DFT results

Compound & Symmetry & System & Functional & Result \\
\hline
CaTl2Si2 & P4mm & +0.5% biaxial strain in the (110) plane & DFT (PBEsol) & energy relative to the unstrained structure 0.286 meV/atom; mean in-plane normal stress in the tension-positive convention 0.335 GPa \\
Ta2MoZn & Fm-3m & - & DFT (PBE) & mean atomic volume 17 Å³/atom \\
BiInSb2Te6 & R3m & at 2 GPa & DFT (r2SCAN) & computed VBM–CBM gap 0.0 eV \\
In2NAs & P3m1 & -0.5% biaxial strain in the (10-10) plane & DFT (PBEsol) & mean atomic volume 21 Å³/atom \\
α-CsSO2F & Pnma & -1% biaxial strain in the (001) plane & DFT (PBEsol) & maximum distance from F to its first-shell neighbors 1.753 angstrom; strain perpendicular to the (001) plane 0.743 % \\
HfSSe & P3m1 & - & optB88-vdW & softest optical mode frequency at q = 0 (negative if unstable) 108.8 1/cm \\
Ag2Li2Cl3Br & Pmm2 & - & PBE+D3 & hole effective mass (harmonic mean over directions) 0.995 m0 \\
FeMnPdNi & Pmmm & - & PW91 & net magnetization 1.8 μB/atom \\